DFT results

At the LDA level, Fe₂WCSn (space group P4/mmm, no. 123) shows a DOS near EF (about ±0.2 eV) of 0.699 states/eV per atom, a spin polarisation near the Fermi level of -47.79 % and a maximum spin magnetic moment on a single atom of 1.819 μ_B.
According to optB88-vdW, Y₂GaInN₄ (space group Cmmm, no. 65) (lattice fixed to that of Y₂ScInN₄) has a DOS near EF (about ±0.2 eV) of 0.029 states/eV per atom.